First-principles data

At the r2SCAN + Boltzmann transport with a constant relaxation time level, Pd7Ga3 (No. 12) (r2SCAN-relaxed structure, b < c < a) (remark: this method missed its lab check on Hall coefficients for a constant mean free path; so anisotropic that a polycrystal's value can lie far from the mean) shows a low-field ordinary Hall constant at 295 K, averaged over field directions (positive if hole-like) of 0.878 ×10⁻¹⁰ m³/C. At the RPBE on rescaled r2SCAN geometries level, a free-standing 0.76 nm diameter [0001] nanowire of MoP (P-6m2) (10 atoms per repeat, as Mo5P5, 300 K, current along the wire) (remark: not checked against measurements; functionals differ widely on its moments) shows a ballistic conductance at -0.2 eV relative to the Fermi level of 3.84 G₀, a ballistic conductance at -0.1 eV relative to the Fermi level of 3.61 G₀, a ballistic conductance at +0.1 eV relative to the Fermi level of 2.50 G₀ and a ballistic conductance at +0.2 eV relative to the Fermi level of 2.58 G₀. At the r2SCAN level, an O atom (bonded to 3 Ga; 1.70 Å from the defect) at interstitial H (charge -1; as a hydroxyl; nearest metals Ga at 2.4 Å, In at 2.4 Å, Ga at 2.6 Å, Ga at 2.7 Å and Ga at 3.3 Å) in amorphous oxide with a metal composition of In:Ga:Zn = 1:4:1 (remark: such values missed their lab check; a learned potential made the glass; metals trap two of the electrons, and in HSE06 such forms are almost never as stable as charge +1; includes a lasting rearrangement of the glass; the sign means little, as η is near 1) shows a ¹⁷O quadrupole coupling constant (C_Q) of 2.46 MHz and a quadrupole asymmetry parameter η of 0.96. According to r2SCAN with HSE06 band edges, W on Cd's site in zinc-blende CdS (F-43m) (in the growth that favours it most, with chemical potentials relative to the elements of 0 eV for W and -0.26 eV for Cd) (remark: an unsure finite-size correction; not checked against measurements) has a formation energy at the VBM for charge state +4 of -0.69 eV and a formation energy at the VBM for charge state +3 of -0.59 eV. According to PBEsol, the layered Ruddlesden-Popper perovskite Sr2ZrO4 (fully relaxed, space group P42/ncm) (remark: not checked against measurements) has a min. optical phonon freq. at Γ (28 atoms/cell, no NAC) of 33 cm^-1 and a highest long-wavelength optical phonon frequency (28-atom cell, no longitudinal-transverse splitting) of 782 cm^-1. At the DLPNO-CCSD(T)/CBS//B3LYP-D4 plus ωB97M-V/SMD solvation level, the aqueous cleavage of the B-O bond of B(OH)2-OPO(OH)2 (a cluster model of borophosphosilicate glass) by F⁻ (with 3 extra explicit water molecules and 1 M etchant, via an associative route) (remark: this method missed its lab check) shows a maximum Gibbs energy rise from the reactants or any minimum to a later transition state at 25 °C of 32.6 kJ/mol and a log10 of the reaction rate per bond in 1/s from the Eyring equation at 25 °C with 1 M etchant of 7.1. At the r2SCAN ΔSCF on r2SCAN+rVV10 geometries level, a C atom (bonded to 2 H, C and Zn, and to Ru of the surface; one of 2 alike) of intact adsorbed ZnEt2 on clean RuAl(110) (surface coverage 1.00 nm⁻²) (remark: its lab check passed, but had no case like this; at best metastable, as a reacted form is lower) shows a C 1s core-level binding energy (CLBE, Fermi-level reference, aligned to one measured peak) of 283.62 eV. According to r2SCAN, interstitial N at the coincidence interface of NiAl(110) with O-terminated α-quartz SiO2(0001) (one solute atom per 1.74 nm², matched at 15:8 surface cells, rotated by 30°, SiO2 strained by 2.9% and 0.8%) (remark: not checked against measurements; an idealized interface, with no sites tried inside the SiO2; the partner has distorted) has a minimum segregation energy over all sites, referenced to an interstitial site in bulk NiAl (negative = attractive) of -2.63 eV.